Crystal, Space group, Case, Theory, Remark, Result
GaN, P6₃mc, "threading screw dislocation (TSD), Burgers vector [0001], line along [0001], lowest core structure found, dipole array with cores 18 Å apart", r2SCAN, not checked against measurements, "lower end of the bond-angle range in the core region 73 °; θ_max at the core 135 °; (ΔV/V_bulk)_min of the atomic Voronoi cells at the core -11.1 %; upper limit of the per-atom Voronoi volume change with respect to the perfect crystal, core region 9.0 %"
BP, F-43m, "90° Shockley partial dislocation, Burgers vector 1/6⟨112⟩, line along ⟨110⟩, glide plane (111), core structure: glide set, with the double-period reconstruction, dipole array with cores 16 Å apart", r2SCAN, not checked against measurements, "smallest bond angle in the phosphorus-core dislocation structure 95 °; maximum bond angle at the P core 133 °; min. ΔV_Voronoi/V_bulk, P core -6.6 %; max. ΔV/V_bulk of the atomic Voronoi cells at the P core 10.5 %"
GaP, F-43m, "undissociated screw dislocation, Burgers vector 1/2⟨110⟩, line along ⟨110⟩, core structure: shuffle set, in the middle of a six-membered ring, dipole array with cores 19 Å apart", r2SCAN, not checked against measurements, "lower end of the bond-angle range in the core region 90 °; θ_max at the core 131 °; (ΔV/V_bulk)_min of the atomic Voronoi cells at the core -2.4 %; upper limit of the per-atom Voronoi volume change with respect to the perfect crystal, core region 1.5 %"
InP, F-43m, "Lomer dislocation, Burgers vector 1/2⟨110⟩, line along ⟨110⟩, glide plane (001), core structure: 5/7 ring, dipole array with cores 21 Å apart", r2SCAN, not checked against measurements; the crystal between the cell's cores is strongly sheared, "smallest bond angle in the phosphorus-core dislocation structure 92 °; maximum bond angle at the P core 129 °; min. ΔV_Voronoi/V_bulk, P core -10.0 %; max. ΔV/V_bulk of the atomic Voronoi cells at the P core 14.6 %"
GaSb, F-43m, "Frank partial at the edge of a vacancy-type faulted loop, Burgers vector 1/3⟨111⟩, line along ⟨110⟩, fault plane (111), lowest core structure found, dipole array with cores 18 Å apart", r2SCAN, not checked against measurements, "smallest bond angle in the gallium-core dislocation structure 89 °; maximum bond angle at the Ga core 145 °; min. ΔV_Voronoi/V_bulk, Ga core -6.9 %; max. ΔV/V_bulk of the atomic Voronoi cells at the Ga core 18.4 %"
GaAs, F-43m, "Lomer edge dislocation, Burgers vector 1/2⟨110⟩, line along ⟨110⟩, glide plane (001), core structure: 5/7 ring, dipole array with cores 20 Å apart", r2SCAN, not checked against measurements; the crystal between the cell's cores is strongly sheared, "smallest bond angle in the arsenic-core dislocation structure 93 °; maximum bond angle at the As core 127 °; min. ΔV_Voronoi/V_bulk, As core -10.4 %; max. ΔV/V_bulk of the atomic Voronoi cells at the As core 18.9 %"
AlSb, F-43m, "Frank partial at the edge of an interstitial-type faulted loop, Burgers vector 1/3⟨111⟩, line along ⟨110⟩, fault plane (111), lowest core structure found, dipole array with cores 23 Å apart", r2SCAN, not checked against measurements, "smallest bond angle in the antimony-core dislocation structure 82 °; maximum bond angle at the Sb core 139 °; min. ΔV_Voronoi/V_bulk, Sb core -6.6 %; max. ΔV/V_bulk of the atomic Voronoi cells at the Sb core 14.4 %"
CdTe, F-43m, "perfect 60° dislocation, Burgers vector 1/2⟨110⟩, line along ⟨110⟩, glide plane (111), core structure: glide set, with a 5/7 ring and a single period, dipole array with cores 22 Å apart", r2SCAN, not checked against measurements, "smallest bond angle in the cadmium-core dislocation structure 91 °; maximum bond angle at the Cd core 150 °; min. ΔV_Voronoi/V_bulk, Cd core -5.3 %; max. ΔV/V_bulk of the atomic Voronoi cells at the Cd core 13.1 %"
AlP, F-43m, "undissociated screw dislocation, Burgers vector 1/2⟨110⟩, line along ⟨110⟩, core structure: glide set, reconstructed with a double period, dipole array with cores 19 Å apart", r2SCAN, not checked against measurements, "lower end of the bond-angle range in the core region 91 °; θ_max at the core 127 °; (ΔV/V_bulk)_min of the atomic Voronoi cells at the core -4.3 %; upper limit of the per-atom Voronoi volume change with respect to the perfect crystal, core region 10.2 %"
BAs, F-43m, "90° Shockley partial, Burgers vector 1/6⟨112⟩, line along ⟨110⟩, glide plane (111), core structure: glide set, with the double-period reconstruction, dipole array with cores 17 Å apart", r2SCAN, not checked against measurements, "smallest bond angle in the boron-core dislocation structure 91 °; maximum bond angle at the B core 134 °; min. ΔV_Voronoi/V_bulk, B core -7.6 %; max. ΔV/V_bulk of the atomic Voronoi cells at the B core 8.6 %"
Si, Fd-3m, "Lomer dislocation, Burgers vector 1/2⟨110⟩, line along ⟨110⟩, glide plane (001), core structure: 5/7 ring, dipole array with cores 19 Å apart", r2SCAN, not checked against measurements; the crystal between the cell's cores is strongly sheared, "lower end of the bond-angle range in the core region 96 °; θ_max at the core 129 °; (ΔV/V_bulk)_min of the atomic Voronoi cells at the core -10.9 %; upper limit of the per-atom Voronoi volume change with respect to the perfect crystal, core region 20.7 %"
ZnS, F-43m, "undissociated screw dislocation, Burgers vector 1/2⟨110⟩, line along ⟨110⟩, core structure: shuffle set, in the middle of a six-membered ring, dipole array with cores 19 Å apart", r2SCAN, not checked against measurements, "lower end of the bond-angle range in the core region 91 °; θ_max at the core 132 °; (ΔV/V_bulk)_min of the atomic Voronoi cells at the core -2.6 %; upper limit of the per-atom Voronoi volume change with respect to the perfect crystal, core region 1.0 %"